| compound | functional | bond-breaking enthalpy at 298 K [kJ mol⁻¹] | Δ_rG (298 K, 1 bar) [kJ mol⁻¹] | Δ_rG (500 K, 1 bar) [kJ mol⁻¹] | Δ_rG (700 K, 1 bar) [kJ mol⁻¹] |
|---|---|---|---|---|---|
| gas-phase reaction WFCl5 → WFCl4 + Cl | ωB97M-V//PBE0-D3(BJ) | 194.5 | 150 | 120 | 89 |